DFT results

1. polar o-ZrO₂ with 3.12% of the cations replaced by Ba and 1.56% of the O sites left vacant as compensation, (111) film at -2% biaxial strain, one quasi-random Zr31BaO63 cell, single domain, axis 1 the long one and 3 along the polarization as counted from fluorite: PBEsol (remark: not checked against measurements) substrate-clamped piezoelectric constant d33,f in the out-of-plane direction -4.43 pm/V
2. the gas-phase dissociation Cu(hfac)(vtms) → Cu(vtms) + hfac, hfac: hexafluoroacetylacetonato, vtms: vinyltrimethylsilane: B2GP-PLYP-D3(BJ)//ωB97X-D3(BJ) (remark: not checked against measurements) BDE(0 K) 5.52 eV
3. a-Si₃N₄ surface bearing 4.3 NH₂ groups and 4.3 NH groups per nm², reaction N-H* + SiH2I2 → N-SiH2I* + HI, 1.16 nm² cell: ωB97M-V//r2SCAN+rVV10 (remark: r2SCAN+rVV10 missed its lab check on barriers; its edge-sharing tetrahedra may be unusually reactive; one patch of a glass that a learned potential made; the adsorbed molecule has a nearly broken bond; the slab has a lower form) activation energy E_a referenced to the adsorbed state 0.51 eV
4. gas-phase reaction Ir(EtCp)(chd) → Ir(CH3)(chd) + cyclo[C(CH2)CHCHCHCH], chd: 1,3-cyclohexadiene: r2SCAN-D4//PBE0-D3(BJ) (remark: the same calculation in ωB97M-V missed its lab check on main-group barriers; the saddle lies below the separated products) Eyring activation enthalpy at 298 K (single step) 298.3 kJ mol⁻¹
5. Os (osmium) (P6₃/mmc, hexagonal), unsupported nanowire of diameter 1.5 nm with its axis along [0001], made, 54 atoms per repeat, 300 K, current along the wire: RPBE on rescaled r2SCAN geometries (remark: not checked against measurements; functionals differ widely on its moments; the k-mesh may miscount a channel) ballistic conductance 20.1 G₀, ballistic conductance per unit area 0.870 ×10¹⁵ S/m², conductance per unit cross section relative to bulk in the ballistic limit 0.615, ratio of electrical conductivity to that of the bulk for a common constant relaxation time 0.250, majority-spin ballistic conductance fraction G_maj/(G_maj + G_min) 44 %
6. the gas-phase reaction HfCl → Hf + Cl: CCSD(T)//PBE0-D3(BJ) (remark: not checked against measurements; spin-orbit coupling is treated only roughly) bond-breaking enthalpy at 298 K 472.5 kJ mol⁻¹
7. NiSi (nickel monosilicide) (Pnma, orthorhombic), Cu diffusing by the vacancy mechanism, on Ni's site, paired with a vacancy of Ni, axes b < a < c: r2SCAN (remark: not checked against measurements) impurity–vacancy binding energy (positive if attractive) 0.12 eV
8. free-standing HfO₂ slab (parent phase: monoclinic P21/c, orientation: (1̄11), cation layers: 5), 1×2 cell, bare: r2SCAN+rVV10 (remark: not checked against measurements) ⟨M–O⟩ bond length of 2-coordinated surface O atoms 1.97 angstrom, Bader partial charge averaged over surface oxygen atoms bridging 2 cations -1.21 e, ⟨M–O⟩ bond length of 3-coordinated surface O atoms 2.13 angstrom, Bader partial charge averaged over surface oxygen atoms bridging 3 cations -1.33 e, ⟨M–O⟩ bond length of 4-coordinated surface O atoms 2.18 angstrom, Bader partial charge averaged over surface oxygen atoms bridging 4 cations -1.35 e
9. bare TiN(100) versus amorphous Al2O3 with 7.2 OH per nm², initial uptake of Mo(C6H6)2 after the inhibitor bis(dimethylamino)dimethylsilane (100 Pa; a full layer wherever it stays), precursor at 10 Pa: transition-state theory on r2SCAN+rVV10 (no better than guessing on published processes) (remark: this method missed its lab check on sticking probabilities; first steps on ideal surfaces, not a film's selectivity; one patch of a glass that a learned potential made; the slab has a lower form; this approach missed its lab check on selectivity; uptake on TiN(100) is rough) decimal log of the ratio of uptake rates on TiN(100) and on Al₂O₃ at 150 °C 6.8
10. chd adsorbed on Mo(110) precovered with 10.7 H per nm², 1.12 nm² cell, chd: 1,3-cyclohexadiene: rev-vdW-DF2 (remark: this method missed its lab check on clean surfaces) E_ads (negative if bound) -2.32 eV, adsorption energy penalty vs. the clean surface (positive = weaker binding) 0.35 eV
11. gas-phase ion-pair formation e⁻ + SiF3(NEtMe) → SiF2(NEtMe)⁺ + F⁻ + e⁻: r2SCAN-D4//ωB97X-D3(BJ) (remark: not checked against measurements) 0 K thermochemical threshold energy 10.64 eV
12. 4H-carborundum, (As_Si–Cᵢ) defect complex, 4H polytype, charge 0, spin 1/2, on the hexagonal site of Si, about Cs symmetry: HSE06 spin population summed over all As atoms 0.02 electrons, spin population summed over all C atoms 0.83 electrons, spin population summed over all Si atoms 0.16 electrons
13. Ni₃Si (trinickel silicide) (Pm3̄m, cubic), B bound to the Si vacancy, B next to 12 Ni, including the vacancy's formation, B taken from B2H6 with release of H2, removed Si referred to the pure element: RPBE on rescaled r2SCAN geometries (remark: not checked against measurements) solution energy without ZPE correction 2.49 eV, solution energy with zero-point vibrational energy (ZPVE) evaluated at the r2SCAN level 2.11 eV
14. wurtzite AlN co-doped with Ca (16.7% of cation sites) and Si (16.7% of cation sites), (0001) film at -3% biaxial strain, one quasi-random Al32Ca8Si8N48 cell, single domain: PBEsol (remark: not checked against measurements; functionals disagree widely) e33 piezoelectric coefficient 0.63 C/m²
15. clean Ru(0001), reaction SiMe3* → SiMe2* + Me* (further dissociation; following SiMe3(NMe2) → SiMe3* + NMe2*; the grafted Si is bonded to three Ru of the surface), 1.01 nm² cell: RPBE//r2SCAN+rVV10 (remark: not checked against measurements) activation energy 0.23 eV, reverse reaction barrier 0.29 eV
16. two-atom system of uncharged Cl and Tc in free space, lowest electronic state found, relative to the separate atoms: scalar-relativistic MP2 (remark: not checked against measurements) interaction energy at a separation of 0.7 Å 469.6 eV, interaction energy at a separation of 0.8 Å 292.4 eV, interaction energy at a separation of 0.9 Å 178.1 eV, interaction energy at a separation of 1 Å 109.1 eV, interaction energy at a separation of 1.1 Å 68.62 eV, interaction energy at a separation of 1.2 Å 42.63 eV
17. cubic indium sesquioxide, Sr_In defect, on the 8a site with 6 O neighbours at a mean 2.18 Å: r2SCAN unpaired-electron count n_unp at a net charge of +2 1, unpaired-electron count n_unp at a net charge of +1 0.0, unpaired-electron count n_unp at a net charge of 0 1, unpaired-electron count n_unp at a net charge of -1 0.0
18. reaction SiClOH* → OH* + SiCl* on Mo/Si-terminated tetragonal MoSi2(110): rev-vdW-DF2 (remark: not checked against measurements) ΔE of reaction with adsorbates at infinite separation 0.16 eV
19. single interstitial Al atom in a-Al₂O₃, charge +1, Fermi level at mid-gap, mean over cells' lowest sites: r2SCAN+rVV10 on r2SCAN geometries (remark: not checked against measurements; a learned potential made the glass) solution energy with respect to elemental bulk Al -0.37 eV, E_sol (ref. free Al atom) -4.11 eV
20. gaseous ZnEt(OH), name: ethyl(hydroxo)zinc: r2SCAN-D4//ωB97X-D3(BJ) (remark: not checked against measurements) ionisation energy (vertical) 9.60 eV, adiabatic ionisation energy 9.11 eV
21. CuAl₂ (copper dialuminide) (I4/mcm, tetragonal), Zn diffusing by the vacancy mechanism, on Al's site, paired with a vacancy of Al: r2SCAN Bader charge of Zn in the lowest-energy configuration 0.13 e, Zn magnetic moment in the lowest-energy configuration 0.0 μ_B, relaxation volume in the lowest-energy state -3.4 Å³, d_min(Zn-Cu) in the lowest-energy configuration 2.53 angstrom, d_min(Zn-Al) in the lowest-energy configuration 2.81 angstrom
22. solid C8H12O8Si (SMILES CC(=O)O[Si](OC(C)=O)(OC(C)=O)OC(C)=O), molecular crystal, space group P-421c, 2 formula units per primitive cell: PBE0-D4//rev-vdW-DF2 (remark: the same calculation in rev-vdW-DF2 missed its lab check on differences between like compounds) energy of sublimation in the static-lattice approximation 120.8 kJ mol⁻¹, sublimation enthalpy ΔH_sub at 298 K 115.6 kJ mol⁻¹, change in D4 dispersion energy on sublimation (static, gas minus crystal) 100.6 kJ mol⁻¹
23. two-atom system of uncharged Sb and Re in free space, lowest electronic state found, head-on collision, by centre-of-mass energy: scalar-relativistic LDA (remark: not checked against measurements) closest-approach distance at 300 eV 0.994 angstrom, closest-approach distance at 1000 eV 0.746 angstrom, closest-approach distance at 3000 eV 0.551 angstrom
24. pseudomorphic Re on bare cubic TaN(100): r2SCAN+rVV10 (remark: this method missed its lab check on wetting; depends on the slab's thickness, as the crystal is unstable; includes a change of the substrate itself; a soft, vacancy-free slab, unlike the real crystal; the slab's layers can slide, which moves energies by 0.2 eV) energy change per atom on transferring metal from its unstrained bulk to monolayer 1 (negative when it wets) 1.73 eV, first-monolayer wetting energy per unit area relative to the bulk metal (negative = wetting) 2.89 J/m², monolayer binding energy per adatom, relative to atoms in vacuum, for the first ML (> 0 if bound) 6.22 eV